Computed values

In2Ga4PSb4As (space group Pm) by DFT-PBE => energy of mixing from In2Ga4PAs5 and In2Ga4PSb5 in the Pm structure 13.08 meV/atom